Computed values

formula; system; theory; remark; result
hydroxylated α-cristobalite SiO₂(101) (single silanols, 4.9 OH/nm²); "loss peak (mostly the O-H stretch of weakly hydrogen-bonded OH bonded to Si; the higher in wavenumber of 2 such) in the infrared difference spectrum (after less before, reacting groups only, field normal to the surface, 20 cm-1 line width) of the step O-H* + MoCl5 → O-MoCl4* + HCl, 1.6 nm² cell"; r²SCAN+rVV10; "such values missed their lab check in r2SCAN+rVV10; the product may have lower forms"; harmonic wavenumber 3772 cm-1
reaction Cu(P(CH3)3)(Cp)* → Cu(Cp)* + P(CH3)3* on Al-terminated θ-CuAl2(001) precovered with 6.6 CH3 per nm²; 1.83 nm² cell; harmonic transition-state theory on optB88-vdW//rev-vdW-DF2; "the same calculation in rev-vdW-DF2 missed its lab check on clean surfaces' barriers; the surface itself rearranges; the layer rearranges into a higher form than its reference, and a lower one may exist; may be too fast, as any rise to the separated fragments isn't counted"; "log10 of the forward rate constant in s⁻¹ (200 °C) 3.2; log10 of the forward rate constant in s⁻¹ (300 °C) 4.6; log10 of the forward rate constant in s⁻¹ (400 °C) 5.7; log10 of the reaction probability per collision from the gas (300 °C, if the layer doesn't block it) -5.4"
Si-doped 2H-MoSe₂ (P63/mmc) with 2.08% of Se sites substituted (6.7×10²⁰ cm⁻³); bulk layered crystal, periodic array of neutral dopants, at the undoped r2SCAN+rVV10 lattice, no spin-orbit coupling; TASK on r²SCAN+rVV10 geometries; not checked against measurements; "shift of the valence band edge on doping (aligned at the host's cores) -0.052 eV; spectral weight kept by the valence band edge 90 %; share of the valence band edge on Si 0.9 %; shift of the conduction band edge on doping (aligned at the host's cores) 0.012 eV; spectral weight kept by the conduction band edge 94 %; share of the conduction band edge on Si 0.2 %"
the reaction Mo(CH2CHCH2)4* → Mo(CH2CHCH2)3(CH2CHCH)* + H* on Mo(110) precovered with 11.4 H per nm²; 1.75 nm² cell; harmonic transition-state theory on rev-vdW-DF2; "this method missed its lab check on clean surfaces' barriers; may be too fast, as any rise to the separated fragments isn't counted"; "log10 of the forward rate constant in s⁻¹ (200 °C) 8.6; log10 of the forward rate constant in s⁻¹ (300 °C) 9.2; log10 of the forward rate constant in s⁻¹ (400 °C) 9.7"
amorphous In-Ga oxide (In:Ga = 2:1); O atom (bonded to 3 In and 1 Ga at 2.08 to 2.17 Å), defect-free, quenched sample 6; r²SCAN with semicore states; "such values missed their lab check; a learned potential made the glass"; quadrupole coupling C_Q of ¹⁷O 0.66 MHz
P_Ti at the coincidence-site interface between C54 TiSi₂(001) and WC-structure TaN(0001) terminated by Ta; substituting for Ti 1.8 Å from the interface plane, one solute atom per 1.38 nm², matched at 7:19 surface cells, rotated by 4.2°, TaN strained by -1.2% and -1.8%, with a the shortest axis and c the longest; r2SCAN; "not checked against measurements; an idealized interface, with no sites tried inside the TaN; the host has moments that may be an artifact"; segregation energy from a substitutional site in bulk TiSi2 (negative if bound) -3.64 eV
alpha-Al₂O₃; germanium-on-aluminum substitution complexed with a lanthanum-on-aluminum substitution, charge +1, atom: O with 3 Al at 1.88 to 2.00 Å and 1 Ge at 1.89 Å, 1.9 Å from the defect; r²SCAN ΔSCF; such values missed their lab check; "core-level O 1s binding-energy shift (relative to the perfect crystal) 0.60 eV; initial-state part of the O 1s shift (relative to the perfect crystal) 0.93 eV; final-state (screening) part of the O 1s shift (relative to the perfect crystal) -0.33 eV"
Gd substituting for Zr at the 180° domain wall on (100) in ferroelectric orthorhombic (Pca2_1) ZrO₂; with the tetragonal pattern kept and the polar layers in register, charge -1, defect at (0, 0, 0) of the non-polar parent's cell, one defect per 51 Å² of wall; HSE06 on r²SCAN+rVV10 geometries; "not checked against measurements; the fixed cell favours places midway through a step; uncorrected for its images' field, which can attract the wall"; binding energy to the wall (positive if they attract) 0.089 eV